Ga₄Nb₅ (P6₃/mcm) by r²SCAN → reflectance at 450 nm 50 %, reflectance at 550 nm 51 %, reflectance at 633 nm 56 %, reflectance at 650 nm 57 %
AlPdTe₄ (C2/m) by r2SCAN+rVV10 → magnitude of CQ(Al) 2.24 MHz, highest Al NQR frequency 0.635 MHz
Ti₅Mn₃Ca₃Sr₅O₂₄ (P1) by r2SCAN+U → Mn 3d orbital occupancy per atom 4.8, Mn 3d-band center vs. VBM (occupied states) -4.12 eV, Ti 3d orbital occupancy per atom 1.9, Ti 3d-band center vs. VBM (occupied states) -3.24 eV, O 2p orbital occupancy per atom 5.1, O 2p-band center vs. VBM (occupied states) -2.23 eV
InCs₂Sb (Amm2) by r2SCAN+rVV10 → volume 48.0 A^3/atom